Calculated properties

r²SCAN+D4 run on Al2O3 (space group Fdd2) finished: ρ = 2.99 g cm⁻³; vs observed: Al2O3 (phase not stated): density 3.99 g/cm³ (298 K, hexagonal)
DFT (r2SCAN) run on CoZnH3 (space group #221) finished: ΔHf = 0.19 eV per atom
DFT (r2SCAN) run on TiW3MoC5 (space group #160) finished: ρ = 12.26 g cm⁻³, energy above the lowest-energy combination of other phases = 20 meV atom⁻¹, cohesive energy of the solid = 7.56 eV per atom, DOS at the Fermi level = 0.20 per eV per atom
G0W0 with the Bethe-Salpeter equation (from r²SCAN) run on NaSrBr3 (space group #148) finished: computed optical band gap (G0W0-BSE) = 6.65 eV, energy of the lowest-lying direct excitonic state at the G₀W₀+BSE level = 6.65 eV, computed binding energy of the exciton associated with the optical gap = 0.65 eV
DFT (r2SCAN) run on Ba2MgInBi4 (space group Cm) finished: magnetization M = 0.00 μB per atom
DFT (PBE) run on Zr3Si2O4 (space group I4/mmm) finished: magnetization M = 0.00 μB per atom
r²SCAN+U run on ZnNi2Co2O5 (space group #71) finished: ρ = 6.67 g cm⁻³, energy above the lowest-energy combination of other phases = 27 meV atom⁻¹
DFT (r2SCAN) run on K2AgPtO4 (space group Cmmm) finished: ΔHf = -0.97 eV per atom
DFT (r2SCAN) run on ScCo2Al (space group #225) finished: ρ = 5.99 g cm⁻³, cohesive energy of the solid = 4.69 eV per atom, DOS at the Fermi level = 0.302 per eV per atom
hybrid DFT (HSE06) run on Li6AsF3 (space group #147) finished: computed Eg (direct) = 1.62 eV
r²SCAN+U run on Y2AlCrO6 (space group #14) finished: computed Eg (direct) = 3.69 eV
HSE06+D3 run on CNBr3 (space group Pnma) finished: computed band gap = 4.61 eV